- SrPdAgSi2 in I-4m2, Ba-for-Sr substitution, 1 out of 5: r2SCAN ΔE_sub 0.5 eV
- FeSn2 in I4/mcm, Ti-for-Fe substitution, 1 out of 8: r²SCAN+rVV10 (remark: not the ground state) ΔE_sub -0.9 eV
- β-Al2TiO5 in Cmcm, Sb substituting for Ti, 1 in 6: PBEsol ΔE_sub 6.8 eV
- YTl2InBr6 in R3, Pb-for-In substitution, 1 out of 4: LDA (remark: doubtful: it includes the strain energy of another functional's geometry) ΔE_sub 0.6 eV
- Y8SiAs4S3 in R-3m, Sb-for-As substitution (site 1 of 2), 1 out of 8: HSE06 ΔE_sub 1.1 eV
- AgAlTe2 in I-42d, Bi-for-Al substitution, 1 out of 8: PBEsol ΔE_sub 1.5 eV
- Mg6PtIn2 in P31m, Ga-for-In substitution, 1 out of 12: HSE06 ΔE_sub 0.0 eV
- CaPb4S5 in I4/m, Sb-for-Pb substitution, 1 out of 12: HSE06 ΔE_sub 1.9 eV
- Ca2Rh4NiB4 in Fmmm, Cu-for-Rh substitution (site 1 of 2), 1 out of 12: HSE06 ΔE_sub 2.1 eV
- Ga3Al5P5As3 in Cm, Si-for-Ga substitution (site 3 of 3), 1 out of 6: r2SCAN ΔE_sub 1.6 eV
- Heusler MnCo2Ge, Ni-for-Mn substitution, 1 out of 8: PBEsol ΔE_sub 0.5 eV
- TiV2Si6 in C222, Fe substituting for V, 1 in 8: r²SCAN+rVV10 (remark: doubtful: it includes the strain energy of another functional's geometry) ΔE_sub 1.7 eV
- Sr2Pt4Ga3As in C222, Ni-for-Pt substitution (site 1 of 3), 1 out of 12: r2SCAN ΔE_sub 1.3 eV
- PtAl8 in I4/mmm, Ni substituting for Pt, 1 in 8: r²SCAN+rVV10 ΔE_sub 1.2 eV
- Sc3MoO6 in R-3, Hf-for-Sc substitution, 1 out of 12: SCAN+rVV10 (remark: doubtful: it includes the strain energy of another functional's geometry) ΔE_sub 1.4 eV
- CuGeO3, Li substituting for Cu in a sheet, 1 in 6: optPBE-vdW (remark: doubtful: it includes the strain energy of another functional's geometry) ΔE_sub -2.5 eV
- YAgS2 in P3m1, Zn-for-Ag substitution, 1 out of 9: r2SCAN ΔE_sub 0.7 eV
- ScBi2InO6 in R3, Pb-for-Bi substitution (site 2 of 2), 1 out of 8: HSE06 ΔE_sub 1.4 eV
- CuAl5 in P-3m1, Au-for-Cu substitution, 1 out of 4: rev-vdW-DF2 (remark: doubtful: it includes the strain energy of another functional's geometry) ΔE_sub -0.4 eV
- Sr2AuZn4Sn3 in C222, Cd substituting for Zn (site 2 of 3), 1 in 12: r²SCAN+rVV10 ΔE_sub 0.1 eV
- ScZr4N4 in I4/m, P-for-N substitution, 1 out of 16: r2SCAN ΔE_sub 2.6 eV
- cubic CaSiO3 perovskite in Pm-3m, Ti substituting for Ca, 1 in 8: r²SCAN+D3(BJ) ΔE_sub 3.9 eV
- TaP in I41md, S substituting for P, 1 in 18: PET-OMAD-S+D3(BJ) (machine-learned potential) ΔE_sub -0.3 eV
- Rh2PtAl in I-4m2, Pb-for-Al substitution, 1 out of 8: r²SCAN+rVV10 ΔE_sub 2.4 eV